First-principles data

Sc2TaCo5B2 (#127) was studied in DFT-r2SCAN, where its number of 2p electrons per boron atom in filled states equals 2.8 and its centroid of the occupied B 2p PDOS (EF = 0) equals -4.15 eV. C13H14N2O2S (#4) was studied in r2SCAN+rVV10, where its number of 2p electrons per nitrogen atom in filled states equals 3.2, its normalized first moment of the occupied N 2p projected density of states about the VBM equals -4.65 eV, its number of 3p electrons per sulfur atom in filled states equals 1.6 and its normalized first moment of the occupied S 3p projected density of states about the VBM equals -6.85 eV. K2Pt(CN)4 (#56) was studied in DFT-r2SCAN, where its number of 3p electrons per potassium atom in filled states equals 6.0, its normalized first moment of the occupied K 3p projected density of states about the VBM equals -12.36 eV, its number of 5d electrons per platinum atom in filled states equals 8.6, its normalized first moment of the occupied Pt 5d projected density of states about the VBM equals -3.01 eV, its number of 2p electrons per carbon atom in filled states equals 2.5 and its normalized first moment of the occupied C 2p projected density of states about the VBM equals -4.01 eV. Within r2SCAN+U, RbCe2Cl6 (C2/c) is found to have a number of 4p electrons per rubidium atom in filled states of 6.0, a normalized first moment of the occupied Rb 4p projected density of states about the VBM of -13.19 eV, a number of 5d electrons per cerium atom in filled states of 1.1, a normalized first moment of the occupied Ce 5d projected density of states about the VBM of -5.82 eV, a number of 4f electrons per cerium atom in filled states of 1.4 and a normalized first moment of the occupied Ce 4f projected density of states about the VBM of -0.84 eV. Within r2SCAN+rVV10, Tl3USn2Se6 (#12) is found to have a number of 5s electrons per tin atom in filled states of 1.9, a normalized first moment of the occupied Sn 5s projected density of states about the VBM of -5.28 eV, a number of 5p electrons per tin atom in filled states of 1.6, a number of 4p electrons per selenium atom in filled states of 4.4 and a normalized first moment of the occupied Se 4p projected density of states about the VBM of -2.36 eV. Within DFT-r2SCAN, Y6In5Ga (#65) is found to have a number of 4d electrons per yttrium atom in filled states of 2.1, a centroid of the occupied Y 4d PDOS (EF = 0) of -2.09 eV, a number of 5s electrons per indium atom in filled states of 1.2, a centroid of the occupied In 5s PDOS (EF = 0) of -5.97 eV, a number of 5p electrons per indium atom in filled states of 2.2 and a centroid of the occupied In 5p PDOS (EF = 0) of -2.31 eV. Sb3TeCl7 (#8) was studied in r2SCAN+rVV10, where its number of 5s electrons per antimony atom in filled states equals 1.9, its normalized first moment of the occupied Sb 5s projected density of states about the VBM equals -7.71 eV, its number of 5p electrons per antimony atom in filled states equals 2.2, its number of 5s electrons per tellurium atom in filled states equals 1.9, its normalized first moment of the occupied Te 5s projected density of states about the VBM equals -10.23 eV and its number of 5p electrons per tellurium atom in filled states equals 4.1. Within DFT-r2SCAN, Y5Co2Te (#140) is found to have a number of 5p electrons per tellurium atom in filled states of 4.5 and a centroid of the occupied Te 5p PDOS (EF = 0) of -4.42 eV.